Pt<sub>4</sub>Ti<sub>4</sub>Si<sub>3</sub>Ge in P-43m, #215 by r2SCAN -> cell volume per atom 17.0 Å3/atom
Pd2In3 in P-3m1 by HSE03 -> cell volume per atom 20.1 Å3/atom
SnZnSe2 in R3m, at 4 GPa by HSE06+D3(BJ) -> cell volume per atom 23.6 Å3/atom
MoWZrTa in P4mm, #99 by HSE06 -> cell volume per atom 17.5 Å3/atom
Sn<sub>2</sub>Ru<sub>3</sub>Nb<sub>2</sub> in R3m, #160 by PBEsol -> cell volume per atom 17.2 Å3/atom
L21 GaNi<sub>2</sub>Nb by r2SCAN+rVV10 -> cell volume per atom 12.9 Å3/atom
rock-salt MgSe by r2SCAN -> cell volume per atom 20.4 Å3/atom
BiNa<sub>2</sub>Cs in Pmmn, #59, uniaxial strain ∥ [010]: -1.5% by PBEsol -> cell volume per atom 39.9 Å3/atom